Computed values

We ran HSE on TmTh2Pt2AgSn3 in P3m1 (remark: 4f levels left out) and found that its calculated E_gap is 0.55 eV. When Mg7SiN6 in Ibam is calculated with DD-RSH-CAM, the calculated E_gap is 3.37 eV.